Calculated properties

According to r²SCAN, the (311) surface of CmO2 (Fm-3m) (9.7 Å film) has a total magnetic moment per atom of 2.00 μB/atom. At the LDA+U level, the (100) surface of Gd2Au2Sn (P4/mbm) (3.9 Å film) shows a total magnetic moment per atom of 2.94 μB/atom.